amorphous-phase GeS2, reaction Ge-S + HCl → Ge-Cl + H-S of one molecule with one Ge-S bond, for one 2.34 Å Ge–S bond chosen for its low-energy transition state, attacked Ge coordinated by 2 S, leaving S by 2 Ge, Ge–S–Ge angle 83° by r²SCAN+rVV10 (remark: a learned potential made the glass) -> zero-point shift in the energy of the molecular precursor state at the bond (free gas and empty glass as reference) 0.04 eV, zero-point energy (ZPE) contribution to the transition state energy, referenced to the isolated molecule and the empty glass -0.03 eV, zero-point contribution to the energy of reaction (referenced to the isolated molecule and pristine glass) 0.06 eV